r2SCAN+U+rVV10 predicts that Mg4Co8Si16O39(CN)F9 (No. 1) (remark: the magnetic order is undecided) has a largest atomic moment of 2.64 μB.

r2SCAN+rVV10 predicts that MnWSiS6 (No. 6) (remark: the magnetic order is undecided) has a largest atomic moment of 2.88 μB, a magnetisation of 0.00 T and a lead of parallel spins over the best other order of -8 meV per magnetic atom.

r²SCAN predicts that GdTaB4 (Pbam) (remark: the magnetic order is undecided) has a largest atomic moment of 6.97 μB, a magnetisation of 1.22 T, a size of the spin polarisation at Fermi level of 12 % and a lead of parallel spins over the best other order of 2 meV per magnetic atom.

HSE06 predicts that SrCoO2F (P21/m) has a largest atomic moment of 2.77 μB, a magnetisation of 0.00 T and a lead of parallel spins over the best other order of -108 meV per magnetic atom.

r2SCANh gives Rb2Ba5MgFe4W2O19 (No. 186) (remark: the magnetic order is undecided) a largest atomic moment of 3.87 μB, a magnetisation of 0.00 T and a lead of parallel spins over the best other order of -354 meV per magnetic atom.

r2SCAN+U gives Mo2SbO6 (No. 136) a largest atomic moment of 1.68 μB, a magnetisation of 0.00 T and a lead of parallel spins over the best other order of -39 meV per magnetic atom.

HSE06 predicts that FeSc3O6 (Pna21) has a largest atomic moment of 3.80 μB, a magnetisation of 0.00 T and a lead of parallel spins over the best other order of -131 meV per magnetic atom.

r2SCAN+rVV10 gives FeHfZrS5 (No. 12) a largest atomic moment of 3.42 μB and a lead of parallel spins over the best other order of -68 meV per magnetic atom.

r²SCAN gives Sr2TiReO6 (No. 124) a largest atomic moment of 1.06 μB, a magnetisation of 0.00 T and a lead of parallel spins over the best other order of -362.3 meV per magnetic atom.

r2SCAN+rVV10 predicts that ZrO2(NO2) (Pmmn) has a largest atomic moment of 0.17 μB, a magnetisation of 0.00 T and a lead of parallel spins over the best other order of -2 meV per magnetic atom.

r²SCAN gives Sc4FeRh3 (No. 229) (remark: the magnetic order is undecided) a largest atomic moment of 2.26 μB, a magnetisation of 0.00 T and a size of the spin polarisation at Fermi level of 0.00 %.

r2SCAN+rVV10 gives Y4FeAs4O (Cm) a largest atomic moment of 3.14 μB, a magnetisation of 0.00 T, a size of the spin polarisation at Fermi level of 3 % and a lead of parallel spins over the best other order of -135 meV per magnetic atom.

r2SCAN+rVV10 gives K8LiV4Mn3H24 (No. 221) a largest atomic moment of 3.44 μB, a magnetisation of 0.49 T, a size of the spin polarisation at Fermi level of 100 % and a lead of parallel spins over the best other order of -34 meV per magnetic atom.

HSE06 predicts that MgVSiO4 (No. 74) has a largest atomic moment of 2.13 μB, a magnetisation of 0.00 T and a lead of parallel spins over the best other order of -249 meV per magnetic atom.

r²SCAN gives Ni4RhIn (P3m1) a largest atomic moment of 0.80 μB, a magnetisation of 0.43 T, a size of the spin polarisation at Fermi level of 55 % and a lead of parallel spins over the best other order of 48 meV per magnetic atom.

r²SCAN predicts that MnMoTeO6 (P21212) has a largest atomic moment of 4.15 μB, a magnetisation of 0.00 T and a lead of parallel spins over the best other order of -17 meV per magnetic atom.